Simulation summary

Q: What does PW91 give for the point defect Hf_Nb in double perovskite Ba₂ScNbO₆ (sublattice concentration 1/4) (remark: doubtful)?
A: The net μ_spin per cell is 0.307 μ_B and the highest spin magnetic moment among all atomic sites is 0.017 μ_B.

Task: estimate the r2SCAN+rVV10 result for PdNi₂ (P3̄m1, trigonal).
Answer: average DOS within approximately ±0.4 eV of the Fermi level 1.142 states/eV per atom, spin polarization around the Fermi energy -72.30 % and highest spin magnetic moment among all atomic sites 0.858 μ_B

Q: What does PBEsol give for Mn₂RuGe (Ama2, orthorhombic) (remark: doubtful)?
A: The net magnetization is 0.51 μB per atom.

Task: estimate the PBEsol result for hP12-WB2 (P63/mmc).
Answer: average DOS within approximately ±0.4 eV of the Fermi level 0.269 states/eV per atom

Q: What does PBEsol give for a (0001) slab of niobium disilicide (thickness ~9 Å, Cr replacing the outermost Nb atoms)?
A: The calculated band-gap energy is 0.00 eV.

Q: What does PBE+D3(BJ) give for NbSnS₂Se₂ (P2/m, monoclinic) (remark: doubtful: the cell's symmetry or starting geometry may have kept it from a lower structure)?
A: The average DOS within approximately ±0.2 eV of the Fermi level is 0.461 states/eV per atom.

Task: estimate the LDA result for TiMo₂NbS₈ (P3m1, trigonal).
Answer: average DOS within approximately ±0.4 eV of the Fermi level 0.307 states/eV per atom

Task: estimate the r2SCAN0 result for the point defect Sn_Al in lithium aluminum disulfide (P3m1, trigonal) (sublattice concentration 1/9).
Answer: calculated HOMO-LUMO gap 1.700 eV, net μ_spin per cell 1 μ_B and highest spin magnetic moment among all atomic sites 0.242 μ_B

Measurements on LiNbO3 (R3c) find an electron affinity of 1.5 eV.
Q: What does HSE06@PBE give for the (10-11) surface of ilmenite-type LiNbO3 (R-3) (4.3 Å film)?
A: The electron affinity (EA) is 3.25 eV.

Task: estimate the LDA result for L21 NbRu₂Al.
Answer: average DOS within approximately ±0.2 eV of the Fermi level 0.081 states/eV per atom

Q: What does PBEsol give for the (010) facet of InGaAl₂Sb₄ (Cm, monoclinic) (11.0 Å thin film)?
A: The average distance from each atom to its closest neighbor is 2.669 Å, the distance between the top and bottom atomic planes of the slab is 9.619 Å and the minimum interatomic distance is 2.616 Å.

Q: What does LDA give for the point defect Br_Se (next to 3 Ta) in TaWSe₂Te₂ (P3m1, trigonal) (+2% (0001) epitaxial strain, dopant fraction 1/8) (remark: doubtful: it includes the strain energy of another functional's geometry)?
A: The substitutional energy is -0.76 eV.